[MACE-MPA-0+D3(BJ) (machine-learned potential)] trigonal TiSn3Se8 (titanium tin selenide) (P-3m1, no. 164), uniaxial strain ∥ [1-100]: +2%, transverse dimensions constant: strain energy per atom = 2.886 meV atom⁻¹, uniaxial tensile stress (negative in compression) = 1.828 GPa
[LDA] tetragonal BaRh2Ge2 (barium rhodium germanide) (I4/mmm, no. 139): E_form = -0.77 eV per atom
[SevenNet-0 (machine-learned potential)] Ba2OTe (R-3m): softest optical mode frequency at q = 0 (negative if unstable) = -73.54 cm⁻¹
[PET-OMAD-S (machine-learned potential)] tetragonal Li4BN2Cl (P4/mmm, no. 123): E_form = -0.90 eV per atom
[PET-OMat-S (machine-learned potential)] trigonal ScBiAl2O6 (scandium bismuth aluminum oxide) (P-3m1, no. 164) (remark: without LO-TO splitting): top zone-centre optical mode = 808 cm⁻¹
[r²SCAN] tetragonal BiGaO2Te (I4mm, no. 107), same cell size and shape as BiInO2Te: electronic density of states near the Fermi level (within about 0.2 eV) = 0.102 states/eV per atom
[SevenNet-l3i5 (machine-learned potential)] trigonal ordered Mg0.25Zn0.75Se (P3m1, no. 156): softest optical mode frequency at q = 0 (negative if unstable) = 34.11 cm⁻¹
[MS2] orthorhombic PtGe, shear strain of +6.75% between the [001] and [010] directions: electronic density of states near the Fermi level (within about 0.2 eV) = 0.268 states/eV per atom